compound  system  functional  remark  bond length C-H [Å]  bond length C-N [Å]  bond length C-C [Å]  height above the adsorbate-free surface's top heavy atom [Å]
amorphous SiO$_{2}$ bearing 4.1 OH groups per square nanometer  C atom (in C8H20HfN2; bonded to 2 H, N and C; one of 4 alike) of the adsorbed product of the step O-H* + O-Hf(NEt2)3* → (O)2Hf(NEt2)2* + HNEt2 (earlier: Hf(NEt2)4 binds at O-H and loses NEt2 as HNEt2), at a coverage of 0.69/nm²  r²SCAN+rVV10  one small patch, and a learned potential made the glass; the surface is metastable, as it has a lower form; the product may have lower forms  1.10  1.46  1.52  -0.7